DFT results

| Formula | Case | Functional | Remark | Result |
|---|---|---|---|---|
| an O vacancy with added N near the interface of SiO2 on the polar faces of 4H-SiC | 0.9 Å into the amorphous SiO2 from interface 1, the Si face, (0001), of 4H-SiC against SiO2 | HISS | one site in one model; one charge is only metastable; its rebonding leaves an atom further out short of a bond; the same calculation in HSE06 missed its lab check | (+2/+1) charge transition level above the VBM of 4H-SiC -0.15 eV |
| amorphous In-Ga mixed oxide with a molar In-to-Ga ratio of 2:1 | Ga atom (neighbours O at 1.87, 1.91, 1.92, 1.92 and 2.17 Å; nearest metal Ga at 2.94 Å; 3.84 Å from the defect) at interstitial H (charge +1; as a hydroxyl; nearest metals In at 2.3 Å, In at 2.6 Å, In at 2.7 Å, In at 2.7 Å and Ga at 3.0 Å) | r2SCAN ΔSCF | not checked against measurements; a learned potential made the glass; without the cell's charged background, about 0.2 eV higher per unit of positive charge | Ga 2p core-level binding energy shift relative to the Ga average in the defect-free film 0.04 eV |
| O vacancy with added N near the amorphous Al2O3/amorphous InGaZnO4 interface | within non-crystalline Al2O3, 0.4 Å from interface no. 2 | DFT (r2SCAN) | one site in one model; shallow levels aren't counted; includes a wider rearrangement of the stack; a more oxidized form may be more stable | equilibrium trap charge state with E_F at E_v of a-InGaZnO4 5 e |
| a-InGaZnO4 (6.9 OH/nm²) | band of the Ga-O stretch of OH bonded to Ga (mixed with the bend of OH bonded to two Zn; the lower in wavenumber of 2 such; 2 modes per cell) at the reacting site before the step O-H* + HfCl4 → O-HfCl3* + HCl, 1.2 nm² supercell | r2SCAN+rVV10 | such values missed their lab check in r2SCAN+rVV10; one small patch, and a learned potential made the glass | intensity-weighted band centre (harmonic) 618 1/cm; harmonic frequency ω of the deuterated analog (D for H) 523 1/cm |